{"compound": "Ag3Au2Zn2", "space_group": "Immm", "method": "r2SCAN meta-GGA", "4d orbital population per Ag atom (occupied states)": 9.9, "occupied Ag 4d band centre relative to EF [eV]": -4.92, "5d orbital population per Au atom (occupied states)": 9.8, "occupied Au 5d band centre relative to EF [eV]": -4.62, "3d orbital population per Zn atom (occupied states)": 10, "occupied Zn 3d band centre relative to EF [eV]": -7.71}
{"compound": "Y4Ir7Si6", "space_group": "Im-3m", "method": "r2SCAN meta-GGA", "4d orbital population per Y atom (occupied states)": 2.2, "occupied Y 4d band centre relative to EF [eV]": -3.38, "5d orbital population per Ir atom (occupied states)": 8.0, "occupied Ir 5d band centre relative to EF [eV]": -3.03, "3p orbital population per Si atom (occupied states)": 2.9, "occupied Si 3p band centre relative to EF [eV]": -3.67}
{"compound": "Au2Pd3Sb2", "space_group": "C2/m", "method": "r2SCAN meta-GGA", "4d orbital population per Pd atom (occupied states)": 9.4, "occupied Pd 4d band centre relative to EF [eV]": -3.22, "5d orbital population per Au atom (occupied states)": 9.7, "occupied Au 5d band centre relative to EF [eV]": -4.42, "5s orbital population per Sb atom (occupied states)": 1.7, "occupied Sb 5s band centre relative to EF [eV]": -9.67}
{"compound": "cubic dipotassium hexafluoromanganate", "method": "r²SCAN+U", "3p orbital population per K atom (occupied states)": 6.0, "occupied K 3p band center relative to the valence band maximum [eV]": -9.32, "3d orbital population per Mn atom (occupied states)": 4.6, "occupied Mn 3d band center relative to the valence band maximum [eV]": -3.05, "2p orbital population per F atom (occupied states)": 5.6, "occupied F 2p band center relative to the valence band maximum [eV]": -1.59}
{"compound": "GaRu5Ti4", "space_group": "P4/mmm", "method": "r2SCAN meta-GGA", "3d orbital population per Ti atom (occupied states)": 2.7, "occupied Ti 3d band centre relative to EF [eV]": -2.49, "4d orbital population per Ru atom (occupied states)": 7.4, "occupied Ru 4d band centre relative to EF [eV]": -2.63, "4s orbital population per Ga atom (occupied states)": 1.0, "occupied Ga 4s band centre relative to EF [eV]": -7.39}
{"compound": "Sc3As2Te", "space_group": "I4/mmm", "method": "r2SCAN meta-GGA", "5s orbital population per Te atom (occupied states)": 1.7, "occupied Te 5s band centre relative to EF [eV]": -12.93, "5p orbital population per Te atom (occupied states)": 4.6, "occupied Te 5p band centre relative to EF [eV]": -4.55}
{"compound": "LiInZrS4", "space_group": "Imma", "method": "r2SCAN meta-GGA", "5s orbital population per In atom (occupied states)": 0.9, "occupied In 5s band center relative to the valence band maximum [eV]": -5.74, "5p orbital population per In atom (occupied states)": 1.5, "4d orbital population per Zr atom (occupied states)": 2.4, "3p orbital population per S atom (occupied states)": 4.8, "occupied S 3p band center relative to the valence band maximum [eV]": -1.81}
{"compound": "SnPt6Te2", "space_group": "I4mm", "method": "r2SCAN meta-GGA", "5s orbital population per Te atom (occupied states)": 1.8, "occupied Te 5s band centre relative to EF [eV]": -12.80, "5p orbital population per Te atom (occupied states)": 4.0, "occupied Te 5p band centre relative to EF [eV]": -5.02}
{"compound": "HfLi8O6", "space_group": "R-3", "method": "r2SCAN meta-GGA", "5d orbital population per Hf atom (occupied states)": 1.8, "occupied Hf 5d band center relative to the valence band maximum [eV]": -2.56, "2p orbital population per O atom (occupied states)": 5.3, "occupied O 2p band center relative to the valence band maximum [eV]": -1.46}
{"compound": "Ni12LaB6", "space_group": "Cmc21", "method": "r2SCAN meta-GGA", "5d orbital population per La atom (occupied states)": 2.1, "occupied La 5d band centre relative to EF [eV]": -3.16, "4f orbital population per La atom (occupied states)": 0.2, "occupied La 4f band centre relative to EF [eV]": -2.18, "3d orbital population per Ni atom (occupied states)": 8.8, "occupied Ni 3d band centre relative to EF [eV]": -2.40}
{"compound": "Pt6Ge2Si", "space_group": "P-62m", "method": "r2SCAN meta-GGA", "3p orbital population per Si atom (occupied states)": 2.8, "occupied Si 3p band centre relative to EF [eV]": -5.59}
{"compound": "Tl3La5", "space_group": "I4/mcm", "method": "r2SCAN meta-GGA", "5d orbital population per La atom (occupied states)": 2.0, "occupied La 5d band centre relative to EF [eV]": -1.27, "4f orbital population per La atom (occupied states)": 0.1, "occupied La 4f band centre relative to EF [eV]": -0.80, "6s orbital population per Tl atom (occupied states)": 1.3, "occupied Tl 6s band centre relative to EF [eV]": -6.47}
{"compound": "LaScGa6", "space_group": "P4/mmm", "method": "r2SCAN meta-GGA", "5d orbital population per La atom (occupied states)": 2.6, "occupied La 5d band centre relative to EF [eV]": -2.59, "4f orbital population per La atom (occupied states)": 0.2, "occupied La 4f band centre relative to EF [eV]": -1.38, "3d orbital population per Sc atom (occupied states)": 2.0, "occupied Sc 3d band centre relative to EF [eV]": -1.98}
{"compound": "vanadium(IV) oxide(A)", "space_group": "P4/ncc", "method": "r²SCAN+U", "3d orbital population per V atom (occupied states)": 3.0, "occupied V 3d band center relative to the valence band maximum [eV]": -3.68, "2p orbital population per O atom (occupied states)": 4.8, "occupied O 2p band center relative to the valence band maximum [eV]": -4.17}
{"compound": "TiRuPtZn", "space_group": "F-43m", "method": "r2SCAN meta-GGA", "3d orbital population per Zn atom (occupied states)": 10, "occupied Zn 3d band centre relative to EF [eV]": -7.52}
{"compound": "TbAg3(CN)6·3H2O", "space_group": "P63/mcm", "method": "r²SCAN+rVV10", "4d orbital population per Ag atom (occupied states)": 9.7, "occupied Ag 4d band center relative to the valence band maximum [eV]": -3.27, "5d orbital population per Tb atom (occupied states)": 1.3, "occupied Tb 5d band center relative to the valence band maximum [eV]": -4.90, "2p orbital population per C atom (occupied states)": 2.5, "occupied C 2p band center relative to the valence band maximum [eV]": -3.73}
{"compound": "PaIn2Ba3O9", "space_group": "P-3m1", "method": "r2SCAN meta-GGA", "6d orbital population per Pa atom (occupied states)": 1.8, "occupied Pa 6d band centre relative to EF [eV]": -2.97, "5f orbital population per Pa atom (occupied states)": 1.6, "occupied Pa 5f band centre relative to EF [eV]": -1.83, "2p orbital population per O atom (occupied states)": 4.9, "occupied O 2p band centre relative to EF [eV]": -1.70}
{"compound": "C11H13NO", "space_group": "P21", "method": "r²SCAN+rVV10", "2p orbital population per N atom (occupied states)": 3.3, "occupied N 2p band center relative to the valence band maximum [eV]": -4.40}
{"compound": "BaGeRuO5", "space_group": "C2/c", "method": "r2SCAN meta-GGA", "5p orbital population per Ba atom (occupied states)": 5.9, "occupied Ba 5p band center relative to the valence band maximum [eV]": -11.39, "4s orbital population per Ge atom (occupied states)": 0.5, "occupied Ge 4s band center relative to the valence band maximum [eV]": -8.49, "4p orbital population per Ge atom (occupied states)": 1.0, "occupied Ge 4p band center relative to the valence band maximum [eV]": -5.37}
{"compound": "Sr3In2As4", "space_group": "C2/c", "method": "r²SCAN+rVV10", "5s orbital population per In atom (occupied states)": 1.0, "occupied In 5s band center relative to the valence band maximum [eV]": -6.38, "5p orbital population per In atom (occupied states)": 1.8, "4s orbital population per As atom (occupied states)": 1.6, "occupied As 4s band center relative to the valence band maximum [eV]": -10.30, "4p orbital population per As atom (occupied states)": 4.4}
{"compound": "CaZn2In2", "space_group": "I4/mmm", "method": "r2SCAN meta-GGA", "3d orbital population per Zn atom (occupied states)": 10, "occupied Zn 3d band centre relative to EF [eV]": -7.53, "5s orbital population per In atom (occupied states)": 1.3, "occupied In 5s band centre relative to EF [eV]": -5.63, "5p orbital population per In atom (occupied states)": 2.8, "occupied In 5p band centre relative to EF [eV]": -2.97}
{"compound": "Pt14NiV", "space_group": "P4/mmm", "method": "r2SCAN meta-GGA", "3d orbital population per V atom (occupied states)": 3.7, "occupied V 3d band centre relative to EF [eV]": -2.46, "3d orbital population per Ni atom (occupied states)": 8.7, "occupied Ni 3d band centre relative to EF [eV]": -2.10, "5d orbital population per Pt atom (occupied states)": 8.9, "occupied Pt 5d band centre relative to EF [eV]": -3.54}
{"compound": "low-temperature GaLiSi2O6 clinopyroxene", "method": "r2SCAN meta-GGA", "4s orbital population per Ga atom (occupied states)": 0.5, "occupied Ga 4s band center relative to the valence band maximum [eV]": -6.11, "4p orbital population per Ga atom (occupied states)": 0.8, "occupied Ga 4p band center relative to the valence band maximum [eV]": -3.95, "3p orbital population per Si atom (occupied states)": 0.9, "occupied Si 3p band center relative to the valence band maximum [eV]": -4.35}
{"compound": "GaIn2F6", "space_group": "C2/m", "method": "r2SCAN meta-GGA", "5s orbital population per In atom (occupied states)": 1.1, "occupied In 5s band centre relative to EF [eV]": -4.38, "5p orbital population per In atom (occupied states)": 0.9, "occupied In 5p band centre relative to EF [eV]": -4.40, "4s orbital population per Ga atom (occupied states)": 0.4, "occupied Ga 4s band centre relative to EF [eV]": -9.18}
{"compound": "Cu2TbGe2", "space_group": "I4/mmm", "method": "r2SCAN meta-GGA", "4p orbital population per Ge atom (occupied states)": 3.2, "occupied Ge 4p band centre relative to EF [eV]": -3.61}
{"compound": "Fe6Pd5Pt", "space_group": "Immm", "method": "r2SCAN meta-GGA", "3d orbital population per Fe atom (occupied states)": 6.5, "occupied Fe 3d band centre relative to EF [eV]": -3.23, "4d orbital population per Pd atom (occupied states)": 9.3, "occupied Pd 4d band centre relative to EF [eV]": -3.52, "5d orbital population per Pt atom (occupied states)": 9.1, "occupied Pt 5d band centre relative to EF [eV]": -3.78}
{"compound": "Pd14NiFe", "space_group": "Amm2", "method": "r2SCAN meta-GGA", "3d orbital population per Fe atom (occupied states)": 6.3, "occupied Fe 3d band centre relative to EF [eV]": -4.05, "3d orbital population per Ni atom (occupied states)": 8.6, "occupied Ni 3d band centre relative to EF [eV]": -2.31, "4d orbital population per Pd atom (occupied states)": 9.3, "occupied Pd 4d band centre relative to EF [eV]": -2.66}
{"compound": "WFeO3F2", "space_group": "Cmcm", "method": "r²SCAN+U", "3d orbital population per Fe atom (occupied states)": 6.1, "occupied Fe 3d band center relative to the valence band maximum [eV]": -3.13, "5d orbital population per W atom (occupied states)": 2.9, "occupied W 5d band center relative to the valence band maximum [eV]": -5.88, "2p orbital population per O atom (occupied states)": 4.8, "occupied O 2p band center relative to the valence band maximum [eV]": -4.19}
{"compound": "Au2Y2GeSi", "space_group": "P3m1", "method": "r2SCAN meta-GGA", "4d orbital population per Y atom (occupied states)": 2.1, "occupied Y 4d band centre relative to EF [eV]": -3.29, "5d orbital population per Au atom (occupied states)": 9.5, "occupied Au 5d band centre relative to EF [eV]": -5.86, "4s orbital population per Ge atom (occupied states)": 1.4, "occupied Ge 4s band centre relative to EF [eV]": -9.39}
{"compound": "PdIrLa2P2", "space_group": "P-6m2", "method": "r2SCAN meta-GGA", "5d orbital population per La atom (occupied states)": 2.0, "occupied La 5d band centre relative to EF [eV]": -2.82, "4f orbital population per La atom (occupied states)": 0.2, "occupied La 4f band centre relative to EF [eV]": -1.84, "5d orbital population per Ir atom (occupied states)": 8.1, "occupied Ir 5d band centre relative to EF [eV]": -2.59}
{"compound": "CuPtLaGe2", "space_group": "I-4m2", "method": "r2SCAN meta-GGA", "5d orbital population per La atom (occupied states)": 2.2, "occupied La 5d band centre relative to EF [eV]": -2.61, "4f orbital population per La atom (occupied states)": 0.2, "occupied La 4f band centre relative to EF [eV]": -2.06, "5d orbital population per Pt atom (occupied states)": 9.0, "occupied Pt 5d band centre relative to EF [eV]": -3.64}
{"compound": "pentavanadium octasulfide (V5S8)", "space_group": "C2/m", "method": "r2SCAN meta-GGA", "3d orbital population per V atom (occupied states)": 3.7, "occupied V 3d band center relative to the valence band maximum [eV]": -2.47, "3p orbital population per S atom (occupied states)": 4.6, "occupied S 3p band center relative to the valence band maximum [eV]": -3.66}